* CuPt2SrSi2, (10-10)-oriented film, ~11 Å thick, indexed on the ordered crystal's axes, outermost Pt replaced by Pd: HSE12 (remark: doubtful) electronic density of states near the Fermi level (within about 0.2 eV) 0.258 states/eV per atom